DFT results

BiSb3S6 (Cm), at 1 GPa by rVV10 -> volume per atom 25.6 Å^3/atom
Pb2CaBr6 (R-3m, No. 166) by optB88-vdW -> volume per atom 34.8 Å^3/atom
SrLaAg2Ga2 (P-3m1), +1.2% uniaxial strain along [11-20] by PET-OMAD-S (machine-learned potential) -> volume per atom 24.2 Å^3/atom
Cd2SSe (Pmm2) by Stillinger-Weber (force field) -> volume per atom 26.2 Å^3/atom
Ti2CB (P-3m1, No. 164) by SevenNet-0 (machine-learned potential) -> volume per atom 10.9 Å^3/atom
CaBaSb2N2 (P-4m2, No. 115) by r²SCAN -> volume per atom 22.0 Å^3/atom
TaAlCa2O6 (Fm-3m, No. 225) by LDA -> volume per atom 10.9 Å^3/atom
LiAlPb2O6 (R3) by r²SCAN-L -> volume per atom 11.5 Å^3/atom